DFT results

Q: What does HSEsol give for YNiAl₃ [Pnma]?
A: The calculated band-gap energy is 0.00 eV.

Q: What does DFT-HSE06 give for Zn3Si2GeC3S3 [P31m]?
A: The calculated band-gap energy is 2.40 eV.

Q: What does DFT-r2SCAN give for RhPt2In4 [C2/m]?
A: The calculated band-gap energy is 0.00 eV.

Task: estimate the DFT-HSE06 result for the YCuP (11-20) surface [P-6m2] (7.8 Å film).
Answer: calculated band-gap energy 0.00 eV

Q: What does rev-vdW-DF2 give for the CaSb (11-20) surface [R3m] (9.7 Å film)?
A: The calculated band-gap energy is 0.00 eV.

Task: estimate the DFT-r2SCAN result for the La₃Co₃Sb (0001) surface [P6₃/m] (4.2 Å film).
Answer: calculated band-gap energy 0.00 eV

Task: estimate the GW (G0W0@PBE) result for Ca₃PClIBr [Pmmm].
Answer: calculated band-gap energy 3.09 eV

Q: What does AM05 give for a (11-20) film of HgSnBi2 (about 9 Å thick ({110} on the underlying cubic axes), with Zn for the outermost Hg)?
A: The calculated band-gap energy is 0.00 eV.

Task: estimate the BLYP result for NiAl₆ [P-1].
Answer: calculated band-gap energy 0.00 eV

Q: What does HSE06+D3 give for a sheet of PtSSe [R-3m] (1 layer)?
A: The calculated band-gap energy is 2.34 eV.

Q: What does DFT (LDA) give for ScMnGe [P4/nmm]?
A: The calculated band-gap energy is 0.00 eV.

Q: What does mBEEF give for the (101) surface of Y5Au4Al [P4/mmm] (13.9 Å film)?
A: The calculated band-gap energy is 0.00 eV.